1. α-cristobalite SiO2(101) surface with 4.9 single silanol groups per nm², O atom (in C4H12NO3Si; bonded to H and O; donating an H bond to O) of the adsorbed product of the step O-SiMe2(NMe2)* + O3 → O-SiMe(NMe2)(CH2-OOOH)* (earlier: SiMe2(NMe2)2 binds at O-H and loses NMe2 as HNMe2), adsorbed at a surface density of 0.61 × 10¹⁴ per cm²: PBEsol ΔSCF on r2SCAN+rVV10 geometries (remark: its lab check passed, but had no case like this; the product may have lower forms; less sure, as electrons probably drifted into a level that the hole pulls down) O 1s BE (vs. E_vac of the adsorbate-free surface, one-point calibration to experiment) 539.46 eV, O 1s binding energy shift relative to the substrate peak 1.52 eV